Calculated properties

## hexagonal LiScO2 (space group P6_3/mmc)
DFT (r2SCAN) results
magnetic moment: 0.0 μB/atom

## orthorhombic Na2AgAs (space group Cmcm)
DFT (r2SCAN) results
magnetic moment: 0.0 μB/atom

## orthorhombic Y3GaO6 (space group Cmc2_1)
DFT (r2SCAN) results
magnetic moment: 0.0 μB/atom

## NiVO4 (space group C2/m)
DFT (r2SCAN) results
remark: the magnetic order is undecided
magnetic moment: 0.2 μB/atom

## Ba2MnTeO6 (space group Fm-3m)
r2SCAN+U results
magnetic moment: 0.0 μB/atom

## orthorhombic SrMgF4 (space group Cmc2_1)
DFT (r2SCAN) results
magnetic moment: 0.0 μB/atom

## CaV3O8 (space group C2/m)
r2SCAN+U+rVV10 results
remark: the magnetic order is undecided
magnetic moment: 0.1 μB/atom

## rutile WO2 (space group P42/mnm)
DFT (r2SCAN) results
magnetic moment: 0.0 μB/atom

## orthorhombic Ba2ZnSe3 (space group Pnma)
DFT (r2SCAN) results
magnetic moment: 0.0 μB/atom

## triclinic Cs3Mn3V4O16 (space group P-1)
r2SCAN+U results
remark: the magnetic order is undecided
magnetic moment: 0.5 μB/atom

## La2MgTiO6 (space group P21/c)
DFT (r2SCAN) results
magnetic moment: 0.0 μB/atom

## cubic RbKS (space group F-43m)
r2SCAN+rVV10 results
magnetic moment: 0.0 μB/atom